When Co segregated at the Σ3 (112)[11̄0] symmetric tilt grain boundary in fcc Rh (substituting for Rh 3.6 Å from the boundary plane, one solute atom per 0.71 nm²) is calculated with r2SCAN (remark: this method missed its lab check), the segregation energy from a substitutional site in bulk Rh (negative if bound) is -0.05 eV.
When Nb at the Rh/β-Si₃N₄ coincidence phase boundary, (111) plane of Rh against (0001) plane of β-Si₃N₄ (one solute atom per 1.56 nm², matched at 25:3 surface cells, rotated by 30°, Si3N4 strained by 2% and 2%) is calculated with RPBE (remark: not checked against measurements; an idealized interface, with no sites tried inside the Si3N4), the segregation energy from a substitutional site in bulk Rh (negative if bound) (most stable site) is -0.52 eV.
We ran r2SCAN on Pt at the Rh/SiO₂ coincidence phase boundary, (111) plane of Rh against the O-terminated (0001) plane of α-quartz SiO₂ (substituting for Rh 3.1 Å from the interface plane, one solute atom per 0.81 nm², matched at 13:4 surface cells, rotated by 13.9°, SiO2 strained by -1.5% and -1.5%) (remark: not checked against measurements; an idealized interface, with no sites tried inside the SiO2) and found that its segregation energy from a substitutional site in bulk Rh (negative if bound) is 0.02 eV.
We ran r2SCAN on Zn segregant at the N-terminated Rh(111)/WC-type TaN(0001) coincidence interface (one solute atom per 1.00 nm², matched at 16:13 surface cells, rotated by 13.9°, TaN strained by 1.5% and 1.5%) (remark: not checked against measurements; an idealized interface, with no sites tried inside the TaN) and found that its segregation energy from a substitutional site in bulk Rh (negative if bound) (most stable site) is -0.45 eV.